Computed values

At the DFT-PBE level, an atomically thin sheet of Sn2PtS4Se2 (+0.8% biaxial strain in its plane) shows a strain energy Es of 1.362 meV per atom and an average in-plane stress (tensile positive) of 0.674 N/m.
At the mBJ level, kesterite-type Cu2ZnSnS4 shows a calculated band-gap energy of 0.7 eV.
At the rVV10 level, MnCoCl2Br2 in C2/m (remark: not the ground state) shows a volumetric mass density of 3.956 g/cm³, a mean NN distance of 2.544 Å, a unit-cell parameter a of 12.21 Å, a unit-cell parameter b of 3.718 Å, a unit-cell parameter c of 6.437 Å and a cell angle beta (conventional cell) of 97.97 °.
According to DFT-PBEsol, WP in P-6m2 has a ΔEf of -0.5 eV atom⁻¹.